Computed values

[r2SCAN] La3NiCu (C2/m, No. 12): modulus of the copper nuclear quadrupole coupling e²Qq/h = 28.4 MHz, frequency of the uppermost Cu NQR line = 14.2 MHz
[r2SCAN] Y5As2O10Br (C2/m): modulus of the bromine nuclear quadrupole coupling e²Qq/h = 74.4 MHz, frequency of the uppermost Br NQR line = 37.6 MHz